Computed values

[rVV10] PbMnBr₄ [No. 10], two-dimensional structure, 1 layer thick: IP = 6.31 eV
[PBEsol] Na₃BrI₂(110) slab [No. 139], thickness t = 9.4 Å: IP = 6.05 eV
[TASK] NaLuSe₂(112̄0) slab [No. 166], thickness t = 8.0 Å: IP = 5.20 eV
[MS1] GaAl₂PSb₂(100) slab [No. 44], thickness t = 8.4 Å: IP = 5.28 eV
[r²SCAN+D3(BJ)] ZrSe2Cl2 [C2/m], sheet, 2 layers: IP = 6.02 eV
[vdW-DF3-opt1] CsAgBr2, (100) film, about 10 Å thick, with Cu for the outermost Ag: IP = 4.93 eV
[HSE12] InAl₂BAs₄(112̄0) slab [No. 160], thickness t = 3.9 Å: IP = 5.88 eV
[PBEsol] CsCaInBr6 [P312], (11-20) surface, 14.4 Å film: IP = 6.67 eV
[HSEsol] CsAuC2 [P4/mmm], (110) surface, 10.0 Å film: IP = 5.15 eV
[HSE06] In₄AlSb₅(100) slab [No. 119], thickness t = 9.1 Å: IP = 4.97 eV
[HSE06] Hf₂Pt₃S₇Se₃, neutral Se-site vacancy (site 1 of 3) in a sheet, supercell of 30 atoms (remark: doubtful): IP = 5.78 eV
[PBEsol] LaAuAsH(112̄0) slab [No. 156], thickness t = 8.7 Å: IP = 4.32 eV